{"compound": "the reaction Al(N(CH3)2)3* → Al(N(CH3)2)2* + N(CH3)2* on Al/Sc-terminated Al3Sc(111) precovered with 7.9 Br per nm²", "system": "2.03 nm² cell", "method": "harmonic transition-state theory on RPBE//rev-vdW-DF2", "remark": "the surface itself rearranges; the layer rearranges into a higher form than its reference, and a lower one may exist; only an estimate, as no saddle converged; may be too fast, as any rise to the separated fragments isn't counted", "common logarithm of the reaction probability per surface collision from the gas phase at 300 °C, layer blocking not included": -34.9}